DFT results

| crystal | space group | functional | lowest optical phonon frequency at Γ (imaginary shown as negative) [cm^-1] |
|---|---|---|---|
| HgZn4Te4S | I-4 | r²SCAN | 44.74 |
| vanadium oxide V₂O | P-3m1 | HSE06 | 51.02 |
| Ir-Cu compound Ir₃Cu | R-3m | MACE-MPA-0 (machine-learned potential) | 73.57 |
| SrYO4 | Cm | MACE-MPA-0 (machine-learned potential) | 98.95 |
| ordered Mg₀.₅Cd₀.₅S₀.₂₅Te₀.₇₅ | Cm | WC | 29.37 |
| Mg2CdI6 | C2/m | HSE06+D3 | 34.10 |
| La-Pt-Al compound La₂PtAl | Amm2 | PET-MAD-S 1.6 (machine-learned potential) | 41.24 |
| ordered Sn₀.₅Ge₀.₅O₂ | Cmmm | PBEsol | 115.5 |